DFT results

We ran r²SCAN on molybdenum trioxide [Pc] and found that its refractive index with the optical electric field at polar angle 58° from the z-axis and azimuthal angle 0° from the x-axis is 2.112, its refractive index with the optical electric field at polar angle 32° from the z-axis and azimuthal angle 180° from the x-axis is 2.378 and its refractive index for light polarized along the b axis is 2.380. Experiment gives MoO3 (Pnma) a refractive index of 2.3.
We ran r²SCAN and r²SCAN+rVV10 on In2Se2S [I4_1md] and found that its ordinary refractive index is 2.235 and its refractive index for polarisation parallel to the c-axis is 2.188.
We ran r²SCAN and r²SCAN+rVV10 on ZnBeTe2 [Pmn2_1] and found that its index of refraction for a-polarized light is 2.702, its refractive index for light polarized along the b axis is 2.737 and its refractive index for polarisation parallel to the c-axis is 2.708.
When chalcopyrite copper aluminum disulfide is calculated with r²SCAN, the ordinary refractive index is 2.457 and the refractive index for polarisation parallel to the c-axis is 2.435. As measured, it has a refractive index of 2.4 (chalcopyrite).
When Ga3BN4 [Cm] is calculated with r²SCAN, the refractive index with the optical electric field at polar angle 62° from the z-axis and azimuthal angle 180° from the x-axis is 2.304, the refractive index for light polarized along the b axis is 2.311 and the refractive index with the optical electric field at polar angle 28° from the z-axis and azimuthal angle 0° from the x-axis is 2.351.
We ran r²SCAN and r²SCAN+rVV10 on Y3AlSe6 [Cmc2_1] and found that its index of refraction for a-polarized light is 2.606, its refractive index for light polarized along the b axis is 2.546 and its refractive index for polarisation parallel to the c-axis is 2.577.
When magnesium orthotellurate [R3] is calculated with r²SCAN, the ordinary refractive index is 1.800 and the refractive index for polarisation parallel to the c-axis is 1.790.
When ZrTa(PO4)3 [R3c] is calculated with r²SCAN, the ordinary refractive index is 1.735 and the refractive index for polarisation parallel to the c-axis is 1.703.
We ran r²SCAN on 6H-zinc selenide [P6_3mc] and found that its ordinary refractive index is 2.523 and its refractive index for polarisation parallel to the c-axis is 2.527. Experiment gives ZnSe (F-43m) a refractive index of 2.62 (average index, visible) and a refractive index of 2.4 (mean value).
We ran r²SCAN on Al5Sb3Se3 [Pmm2] and found that its index of refraction for a-polarized light is 2.754, its refractive index for light polarized along the b axis is 2.672 and its refractive index for polarisation parallel to the c-axis is 2.731.
We ran r²SCAN and r²SCAN+rVV10 on ordered Mg0.5Cd0.5Te [Pmn2_1] and found that its index of refraction for a-polarized light is 2.449, its refractive index for light polarized along the b axis is 2.435 and its refractive index for polarisation parallel to the c-axis is 2.458.
When zinc diarsenide [I4_122] is calculated with r²SCAN, the ordinary refractive index is 3.721 and the refractive index for polarisation parallel to the c-axis is 3.894.
When Ag2Al2Te3S [C2] is calculated with r²SCAN and r²SCAN+rVV10, the refractive index with the optical electric field at polar angle 88° from the z-axis and azimuthal angle 180° from the x-axis is 2.622, the refractive index with the optical electric field at polar angle 2° from the z-axis and azimuthal angle 0° from the x-axis is 2.685 and the refractive index for light polarized along the b axis is 2.687.
When Sr2GaAlS5 [Cmc2_1] is calculated with r²SCAN, the index of refraction for a-polarized light is 2.308, the refractive index for light polarized along the b axis is 2.227 and the refractive index for polarisation parallel to the c-axis is 2.273.
When CdGa4As4Se [R3m] is calculated with r²SCAN, the ordinary refractive index is 3.313 and the refractive index for polarisation parallel to the c-axis is 3.278.
When Mg2HgZnSe4 [I-42m] is calculated with r²SCAN, the ordinary refractive index is 2.465 and the refractive index for polarisation parallel to the c-axis is 2.375.
When Ag4TiSe4 [I-42m] is calculated with r²SCAN and r²SCAN+rVV10, the ordinary refractive index is 2.820 and the refractive index for polarisation parallel to the c-axis is 2.764.
When InSnO2F [P4mm] is calculated with r²SCAN, the ordinary refractive index is 2.146 and the refractive index for polarisation parallel to the c-axis is 2.064.
We ran r²SCAN and r²SCAN+rVV10 on Ga2AlAsSe3 [Cm] and found that its refractive index with the optical electric field at polar angle 72° from the z-axis and azimuthal angle 0° from the x-axis is 2.674, its refractive index with the optical electric field at polar angle 18° from the z-axis and azimuthal angle 180° from the x-axis is 2.705 and its refractive index for light polarized along the b axis is 2.738.
When Ba4Si2Te5Se3 [P1] is calculated with r²SCAN, the refractive index with the optical electric field at polar angle 69° from the z-axis and azimuthal angle −61° from the x-axis is 2.404, the refractive index with the optical electric field at polar angle 80° from the z-axis and azimuthal angle −155° from the x-axis is 2.443 and the refractive index with the optical electric field at polar angle 23° from the z-axis and azimuthal angle 92° from the x-axis is 2.484.
We ran r²SCAN on BeCN2 [I-4m2] and found that its ordinary refractive index is 1.627 and its refractive index for polarisation parallel to the c-axis is 2.277.
When BaLaAlO4 [P2_12_12_1] is calculated with r²SCAN, the index of refraction for a-polarized light is 1.935, the refractive index for light polarized along the b axis is 1.982 and the refractive index for polarisation parallel to the c-axis is 1.962.
We ran r²SCAN on SrGa2Sb2O7 [R32] and found that its ordinary refractive index is 1.901 and its refractive index for polarisation parallel to the c-axis is 1.753.
When AuPS2 [Pm] is calculated with r²SCAN and r²SCAN+rVV10, the refractive index with the optical electric field at polar angle 3° from the z-axis and azimuthal angle 180° from the x-axis is 2.410, the refractive index with the optical electric field at polar angle 87° from the z-axis and azimuthal angle 0° from the x-axis is 2.751 and the refractive index for light polarized along the b axis is 2.841.